Simulation summary

cubic thallium iodide by r2SCANh -> ΔE_f -0.76 eV atom⁻¹ [experiment: TlI (II, Cmcm): formation enthalpy = -124 kJ/mol (298 K)]
olivine lithium nickel phosphate by PBE+D3 (remark: D3 may have made this false) -> ΔE_f -1.90 eV atom⁻¹